- Rb5RhSeO2 (P4/mmm), neutral Se vacancy, 36-atom cell: BLYP (remark: doubtful: the moment doesn't fit the electron count, so bands are partly filled on this k-mesh) net spin magnetization integrated over the cell 7.694 μB, highest spin moment of any atom 1.241 μB